Simulation summary

When La<sub>2</sub>YLuO<sub>6</sub> (P3m1) is calculated with PBE (remark: doubtful: it includes the strain energy of another functional's geometry), the E<sub>f</sub> is -3.4 eV/atom. When VTi<sub>3</sub>Si<sub>4</sub> (Pmmm) is calculated with PET-OMat-S (machine-learned potential), the E<sub>f</sub> is -0.5 eV/atom. When ordered Sn<sub>0.3125</sub>Ge<sub>0.6875</sub> (Pmm2) is calculated with PBEsol, the longest Sn–neighbour distance in the first coordination sphere is 2.661 Å. When CuInSn (I4mm) (pressure: 1 GPa) is calculated with r2SCAN, the lattice constant a is 3.134 Å, the lattice parameter c is 12.47 Å, the crystallographic density D<sub>x</sub> is 8.056 g/cm^3, the average nearest-neighbor distance ⟨d<sub>NN</sub>⟩ is 2.827 Å, the shortest bond length from Cu to its first coordination sphere is 2.821 Å and the longest Cu–neighbour distance in the first coordination sphere is 3.134 Å. When Rb<sub>2</sub>SnAs<sub>2</sub> (Ibam) is calculated with PBEsol, the average electron effective mass is 0.16 m_0. When half-Heusler ZrPtSn is calculated with MACE-MPA-0+D3(BJ) (machine-learned potential), the isotropic shear modulus μ (Hill approximation) is 55.53 GPa, the polycrystalline Young's modulus (Hill) is 148.1 GPa, the second-order elastic constant C<sub>11</sub> is 205.7 GPa, the second-order elastic constant C<sub>12</sub> is 120.0 GPa, the second-order elastic constant C<sub>44</sub> is 66.01 GPa and the Poisson's ratio (Voigt–Reuss–Hill average) is 0.334. We ran PBEsol on Hf<sub>2</sub>VN<sub>3</sub> (P-3m1) (keeping the Hf<sub>2</sub>ZrN<sub>3</sub> lattice) and found that its electronic DOS in a window of about ±0.2 eV centered on the Fermi energy is 0.537 states/eV per atom. When Cu<sub>2</sub>Al<sub>3</sub> (P-3m1) (biaxial ε<sub>∥</sub> = +0.8%, (0001) plane) is calculated with PET-OMat-S (machine-learned potential), the wavenumber of the lowest-lying optical phonon at the Brillouin zone centre (negative if imaginary) is 110.8 cm⁻¹. We ran PBE+D3(BJ) on SnTiN<sub>2</sub>Cl<sub>2</sub> (Pmm2) and found that its E<sub>f</sub> is -0.9 eV/atom. We ran optB86b-vdW on ScMn<sub>6</sub>Sn<sub>6</sub> (P6/mmm) (ferromagnetic (10-11) planes stacked antiferromagnetically) and found that its calculated E<sub>g</sub> is 0.0 eV. We ran PBE on lead zirconate (Pnma) and found that its lattice constant a is 5.899 Å, its lattice constant b is 8.319 Å, its lattice parameter c is 5.875 Å, its crystallographic density D<sub>x</sub> is 7.981 g/cm^3, its average nearest-neighbor distance ⟨d<sub>NN</sub>⟩ is 2.211 Å and its shortest Pb nearest-neighbor distance is 2.571 Å. In experiments on PbZrO3 (Pbam), the density is 8.3 g/cm³. We ran PBE on ordered Ge<sub>0.25</sub>Si<sub>0.75</sub> (P-4m2) and found that its wavenumber of the lowest-lying optical phonon at the Brillouin zone centre (negative if imaginary) is 122.3 cm⁻¹.